Computed values

Compound & System & Method & Remark & Log10 of the uptake rate on oxidised TiN over that on SiOCH (150 °C) \\
\hline
TiN(111), with a full layer of O in the places of the next N, and H on one O in three versus methylated amorphous SiO2 (a model of SiOCH), with 2.8 Si-CH3 and 1.4 OH per nm² & initial uptake of tricarbonyl(trimethylenemethane)ruthenium after the inhibitor bis(dimethylamino)dimethylsilane (100 Pa; a layer with a one-molecule gap in each cell wherever it stays, which leaves SiOCH with none), precursor at 10 Pa & transition-state theory on optB88-vdW//r2SCAN+rVV10 (no better than guessing on published processes) & r2SCAN+rVV10 missed its lab check on sticking probabilities; first steps on ideal surfaces, not a film's selectivity; one patch of a glass that a learned potential made; the slab may have a lower form; this approach missed its lab check on selectivity; uptake on SiOCH may be too low; uptake on oxidised TiN is rough & -4.4 \\